DFT results

V_O with SH added, near the amorphous SiO2/amorphous InGaZnO4 interface, 1.3 Å into the amorphous InGaZnO4 from interface 1 by DFT-HSE06 (remark: one site in one model; shallow levels aren't counted; the passivant doesn't stay bonded at the defect; includes a wider rearrangement of the stack; a more oxidized form may be more stable) -> lowest-formation-energy charge state with the Fermi level at the valence band edge of amorphous InGaZnO4 6 e, stable charge state with the Fermi level at the conduction band minimum of a-InGaZnO4 1 e
interstitial-type O defect near the boundary of non-crystalline Al2O3 on non-crystalline InGaZnO4, 6.0 Å into the amorphous InGaZnO4 from interface 2, bonded to 2 O at charge +2, bonded to 1 Ga + 3 In + 1 Zn at charge -2 by HISS (remark: one site in one model; shallow levels aren't counted; includes a wider rearrangement of the stack; the defect moves or rebonds away from this site) -> lowest-formation-energy charge state with the Fermi level at the valence band edge of amorphous InGaZnO4 2 e, stable charge state with the Fermi level at the conduction band minimum of a-InGaZnO4 -2 e
defect complex of an oxygen vacancy and an added sulfur atom near the a-HfO2/a-InGaZnO4 heterointerface, 0.0 Å into the amorphous HfO2 from interface 1 by TASK (remark: one site in one model; shallow levels aren't counted; the defect moves or rebonds away from this site; includes a wider rearrangement of the stack; a more oxidized form may be more stable) -> lowest-formation-energy charge state with the Fermi level at the valence band edge of amorphous InGaZnO4 6 e, stable charge state with the Fermi level at the conduction band minimum of a-InGaZnO4 0.00 e